Computed values

Q: What does r2SCAN+rVV10 give for the etch step (*O)3SiF + COF2(g) → (*O)2SiF2 + *OCOF (COF2 breaking the Si-O back bond) on α-cristobalite SiO2(101) slab terminated by 4.9 single Si–OH groups per nm² of surface (1.63 nm² cell)?
A: The zero-point contribution to the activation barrier measured from the adsorbed reactant is -0.03 eV, the zero-point correction to the barrier measured from the separated reactants is 0.00 eV, the zero-point vibrational energy (ZPVE) correction to the pre-reaction adsorption energy is 0.03 eV and the zero-point vibrational energy (ZPVE) contribution to the reaction energy from isolated reactants to product is 0.05 eV.

Q: What does r2SCAN+rVV10 give for the etch step (*Ge)2SiF2 + HF(g) → (*Ge)SiF3 + *GeH (HF breaking the Si-Ge back bond; once the site has reacted with 1 HF) on Si0.5Ge0.5(100) (2×1) reconstruction with one H on each atom of the dimers (at a site where one Si atom starts bonded to F at 1.60, F at 1.60, Ge at 2.37, Ge at 2.37 Å, 1.22 nm² cell) (remark: one random arrangement of the alloy)?
A: The zero-point energy contribution to the activation energy from the adsorbed state is -0.14 eV, the ΔZPE‡ (separated reactants → TS) is -0.07 eV, the ΔZPE_ads (before reaction) is 0.06 eV and the change in zero-point energy from the separated reactants to the product is 0.02 eV.

Q: What does r2SCAN+rVV10 give for the reaction Hf(NMe2)4 → Hf(NMe2)3* + NMe2* (dissociative adsorption) on bare Al(111) (1.10 nm² cell) (remark: crowded by its periodic images; the saddle covers only part of the step; the saddle may be that of another motion)?
A: The ZPE contribution to the surface reaction barrier Ea, referenced to the adsorbed reactant is -0.06 eV and the difference in zero-point energy between the transition state and the separated reactants is -0.02 eV.

Task: estimate the r2SCAN+rVV10 result for the reaction Zn(CH3)2(g) + H* → ZnCH3* + CH4(g) (exchange with a surface group; the molecule's C atom bonds to the surface group's H atom, and the rest of the molecule stays on the surface) at a surface P atom on H-covered In0.5Ga0.5P(001)-2×2 (one H on each dimer, 1.28 nm² cell) (remark: one random arrangement of the alloy).
Answer: ZPE contribution to the surface reaction barrier Ea, referenced to the adsorbed reactant -0.08 eV, difference in zero-point energy between the transition state and the separated reactants -0.05 eV, zero-point vibrational energy (ZPVE) correction to the adsorption energy of the reactant before it reacts 0.03 eV and zero-point correction to ΔE_rxn, from the separated reactants to the separated products 0.06 eV